Simulation summary

- O vacancy decorated with 2 H atoms in the interfacial region of Al2O3 on GaN(0001), 2.7 Å into amorphous Al2O3 from interface 1 (Ga face, (0001), of GaN): HISS (remark: one site in one model; the same calculation in HSE06 missed its lab check) transition level above valence band of GaN (+2/0) 2.80 eV
- S_Co defect 1.9 Å beneath the Co/Si-terminated (110) surface of CoSi2: r²SCAN+rVV10 on rescaled rev-vdW-DF2 geometries (remark: the same calculation in rev-vdW-DF2 missed its lab check on pure metals; metastable, as the impurity lies over 1 eV lower away from the site) substitution energy (S taken from gaseous H2S minus H2, Co returned to ferromagnetic solid Co) 1.90 eV, segregation energy (from the like site 3.8 Å deep, negative if this site is favored) -0.08 eV
- beta-Si3N4 [P6_3/m], Si-on-N antisite defect next to Si-site Ge, charge +2, spin 1/2, on the N site with 3 Si at a mean 1.74 Å, about Cs symmetry, nucleus: Si with 3 N at 1.72 to 1.75 Å, 2.5 Å from the atom with the most spin, mean of 2 alike: PBEsol on HSE06 geometries (remark: the isotropic part lacks core polarization) isotropic ²⁹Si hyperfine coupling a -202 MHz, axial ²⁹Si hyperfine coupling b (A∥ = a + 2b) -18.9 MHz
- LiRh3 [Imm2]: PBEsol (remark: not checked against measurements) ballistic conductance per area (across the (001) plane) 1.02 ×10¹⁵ S/m², ballistic conductance per area (across the (100) plane) 1.38 ×10¹⁵ S/m², ballistic conductance per area (across the (010) plane) 0.827 ×10¹⁵ S/m², ballistic conductance per area (across the (110) plane) 1.36 ×10¹⁵ S/m², ballistic conductance per area (across the (101) plane) 1.30 ×10¹⁵ S/m², ballistic conductance per area (across the (011) plane) 1.02 ×10¹⁵ S/m²
- wurtzite CdS, space group P6₃mc (No. 186), doped with Al at 2.78% of the Cd sites (5.5×10^20 cm^-3), ordered doping with neutral centers, lattice parameters constrained to undoped r2SCAN+rVV10 values, excluding spin-orbit coupling: LAK on r²SCAN geometries (remark: not checked against measurements) Fermi level above the conduction band edge (undoped host with as many electrons in rigid bands) 0.887 eV, density of states at the Fermi level (undoped host with as many electrons in rigid bands) 1.3e+21 per eV per cm³
- extra Ga atom in densified amorphous SiO2, q = +2, ensemble mean over amorphous models, lowest-energy site in each: r²SCAN (remark: this method missed its lab check; the glass is a bond-switching model) distance from Ga to its nearest atom 1.89 Å
- NiO (100) surface, no adsorbates, etch step CH3F(g) → CH3 (on 1 Ni) + F (on 1 Ni) (CH3F breaking its C-F bond), 1.38 nm² slab cell: RPBE//r²SCAN+rVV10 (remark: not checked against measurements; no Hubbard U) activation barrier (from the adsorbed state) 1.70 eV, transition-state energy (relative to the separated reactants) 1.85 eV, reverse barrier 1.32 eV, overall barrier (largest rise from any state to a later one) 1.85 eV
- atomic Cl adsorbed on Ni/Si-terminated NiSi(111) precovered with 2.6 PF3 per nm², 1.16 nm² cell: optB88-vdW//rev-vdW-DF2 (remark: the same calculation in rev-vdW-DF2 missed its lab check on clean surfaces) adsorption energy (negative if bound) -3.91 eV, change in adsorption energy from the clean surface (positive if weaker) -0.09 eV
- wurtzite AlN [P63mc], S on N's site next to S on N's site, in its lowest form at each charge: HSE06 (remark: not checked against measurements) lowest principal value of the elastic dipole (positive if it expands the crystal) (charge 0) 31.7 eV, middle principal value of the elastic dipole (positive if it expands the crystal) (charge 0) 37.5 eV, highest principal value of the elastic dipole (positive if it expands the crystal) (charge 0) 42.0 eV
- hydroxylated α-cristobalite SiO2(101) surface with a single-silanol density of 4.9 OH/nm², etch step (*O)2SiF2 + HF(g) + NH3(g) → (*O)SiF3 + *OH + NH3(g) (HF breaking the Si-O back bond, with NH3 as the proton's relay; once the site has reacted with 1 HF), 1.63 nm² slab cell: r²SCAN+rVV10 (remark: not checked against measurements; a proton is already shared or passed in the adsorbed state) co-adsorption energy of both molecules before reaction (negative if bound) -1.74 eV
- Ge(110):H, reaction GeH3(g) + H* → GeH4(g) (abstraction by a radical) at a surface Ge atom, in-plane supercell area 1.36 nm²: r²SCAN+rVV10 (remark: this method missed its lab check on barriers; no saddle was found) activation barrier (from the start of the path) 0.00 eV, overall barrier (largest rise from any state to a later one, desorption included) 0.16 eV
- the reaction Rh(CO)2* → Rh(CO)* + CO* on Al/Rh-terminated RhAl(110) precovered with 11.9 Al per nm², 1.01 nm² cell: harmonic transition-state theory on rev-vdW-DF2 (remark: this method missed its lab check on clean surfaces' barriers; the surface itself rearranges; the barrier may be too high, as the path starts above the reactants' lowest state) log10 of the backward rate constant in s⁻¹ (300 °C, per site at unit coverages) 3.8